At the DFT-PBEsol level, GaAlZnLaGe [P4mm, No. 99] (1:1 superlattice) shows a V/N of 20 Å³/atom.
According to DFT-HSE06, SnInAu2 [P-6m2, No. 187] (3:3 superlattice) has a V/N of 23 Å³/atom.
At the SOGGA level, Ag2Pd2Rh2ZrHf [Pmmm, No. 47] (1:1 superlattice) shows a V/N of 16 Å³/atom.
At the MEAM (force field) level, NiMn3 [P-6m2, No. 187] shows a V/N of 12 Å³/atom.
At the DFT-r2SCAN level, RuCo3Y2Ge4 [P-4m2, No. 115] shows a V/N of 16 Å³/atom.
At the vdW-DF3-opt2 level, Zn3Ni [I4/mmm, No. 139] shows a V/N of 13 Å³/atom.
According to DFT-r2SCAN, IrCo3 [Imm2] has a V/N of 12 Å³/atom.
At the DFT-HSE06 level, orthorhombic SnTi3 shows a V/N of 18 Å³/atom.
According to DFT-PBEsol, Al2AsP [P-6m2] (3 + 3 superlattice) has a V/N of 17 Å³/atom.
According to MACE-MPA-0+D3(BJ) (machine-learned potential), Ge2InGaBi2Se2 [P3m1, No. 156] (1:1 superlattice) has a V/N of 29 Å³/atom.
According to DFT (LDA), BiLuYO2 [Cmmm, No. 65] (1:1 superlattice) has a V/N of 18 Å³/atom.
At the MACE-MPA-0 (machine-learned potential) level, NiCo [P4/nmm, No. 129] (4:4 superlattice) shows a V/N of 11 Å³/atom.
According to DFT-HSE06, NiSiGe [P4/mmm, No. 123] (2:2 superlattice) has a V/N of 14 Å³/atom.
According to DFT-r2SCAN, PdPtIn3Ga [Pma2] (2 + 2 superlattice) (remark: doubtful: differences from other cells or methods may come from unequal k-meshes, smearings or other settings) has a V/N of 21 Å³/atom.
According to DFT-PBEsol, AuCr3 [Pm-3n, No. 223] has a V/N of 13 Å³/atom.
According to SOGGA, Zn2CuLaSi [Imm2, No. 44] has a V/N of 17 Å³/atom.